Computed values

With rev-vdW-DF2, we obtain for Ti2SnSSe5 (space group Cm) a mean density of states in a window of roughly ±0.2 eV centred on E_F of 0.383 states/eV per atom.
With PBEsol+D3(BJ), we obtain for Ga₂MgSrBaAs₄ (space group Cm) a calculated band gap of 0.0 eV.
With SevenNet-l3i5 (machine-learned potential), we obtain for Sn₂SrBa₂O₇ (space group I4/mmm) a C44 of 55.45 GPa, a VRH Poisson's ratio of 0.259, a longitudinal sound velocity v_l (polycrystalline) of 5.599 km/s, a polycrystalline transverse sound velocity of 3.195 km/s and a Debye temperature from elastic wave velocities of 422.2 K.
Calculations on Bi₂InS₄ (space group Pbam) with r²SCAN yield a mean density of states in a window of roughly ±0.4 eV centred on E_F of 0.361 states/eV per atom.
With HSE, we obtain for Al₄AgPt₂Ir (space group Pmmm) a mean density of states in a window of roughly ±0.2 eV centred on E_F of 0.265 states/eV per atom.
With HSE, we obtain for LaGeNbO6 (space group P-31c) a calculated minimum direct band gap of 4.771 eV, a Voigt–Reuss–Hill shear modulus of 60.12 GPa, a Young's modulus (Voigt–Reuss–Hill average) of 159.7 GPa, a C11 of 287.9 GPa, a C12 of 141.2 GPa and a C13 of 99.24 GPa.
Calculations on Sn₂PbCaO₆ (space group Fm3̄m) with r²SCAN yield a calculated minimum direct band gap of 2.402 eV.
Calculations on Ga5NAs3Sb (space group R3m) with r²SCAN yield a heat of formation of -0.2 eV per atom.
Calculations on Ni₆MnMo (space group P6̄m2) with PBEsol+DMFT yield a maximum dynamically screened moment of a d shell in the paramagnetic state of 3.613 μ_B and a largest instantaneous d-shell magnetic moment of 3.758 μ_B.
With GGA-PBEsol, we obtain for Au₇CoSi₂ (space group I4/mmm) (remark: doubtful) a degree of spin polarisation around E_F of -53.15 %.
Calculations on Hg₃Cd₃Se₂Te₄ (space group Cm) with GGA-PBEsol yield a heat of formation of -0.3 eV per atom.
With HSE06+BSE, we obtain for Nb₂O₅ (space group C2/m) an E_b (lowest direct exciton) of 0.663 eV, a photon energy of the first optically allowed exciton resonance of 3.602 eV and an index of refraction n at a wavelength of 589 nm accounting for electron-hole attraction of 2.208. In the lab, Nb2O5 (B, C2/c) shows a refractive index of 2.64 (at 632.8 nm).
Calculations on NaBrF2 (space group R-3m) (-1.2% biaxial strain in the (0001) plane) with WC yield a cell volume per atom of 18 Å^3/atom.
Calculations on HgSr₂AsSb (space group Cmc2₁) (-0.5% equibiaxial strain in (001)) with r²SCAN yield a strain energy of 0.458 meV/atom and an average in-plane stress (σ_xx + σ_yy)/2 (tensile > 0) of -0.429 GPa.
With DSH, we obtain for H₈As₂ClF (space group F4̄3m) a calculated band gap of 7.6 eV.
Calculations on MnKCsCl₄Br₂ (space group I4̄m2) with PET-OMat-S (machine-learned potential) yield a cell volume per atom of 31 Å^3/atom.